{"formula": "RuCp2 adsorbed on bare anatase TiO2(101)", "case": "coverage 0.86 × 10¹⁴ cm⁻², molecular state", "xc": "r2SCAN+rVV10", "q_ads (Bader, net) [e]": 0.05, "VL shift upon adsorption [eV]": -0.48}
{"formula": "H at an interstitial site in amorphous Ga-Zn oxide (Ga:Zn = 1:5 at. ratio)", "case": "simulation cell of 150 atoms, sample ID 4, Fermi level at the conduction band bottom, energies vs. ½H2", "xc": "HSE06", "remark": "a learned potential made the glass; not checked against measurements; includes a lasting rearrangement of the glass", "defect formation energy at the lowest-energy site (q = -1, OH beside two trapped electrons) [eV]": 0.13}